{"compound": "ZnCd3Te2Se2", "space_group": "Fmm2, no. 42", "system": "P1 order with 67% unlike pairs", "method": "r2SCAN meta-GGA", "remark": "doubtful: it includes the strain energy of another functional's geometry", "total energy with respect to the C2-ordered phase [meV atom⁻¹]": 7.546}
{"compound": "SrAu2GeS2Se2", "space_group": "P21212", "system": "P21212 order with 46% unlike pairs", "method": "HSE06 hybrid DFT", "remark": "doubtful: the cells may differ in a second way, such as a distortion that only some of them made, so their differences needn't come from the stated change", "total energy with respect to the C2-ordered phase [meV atom⁻¹]": -21.47}